Calculated properties

| Formula | Symmetry | Theory | Remark | Mixing enthalpy with respect to I4/mmm Fe2Si and I4/mmm Ni2Si [meV per atom] |
|---|---|---|---|---|
| FeNi3Si2 | No. 38 | GGA-PBE | doubtful: it includes the strain energy of another functional's geometry | 53.27 |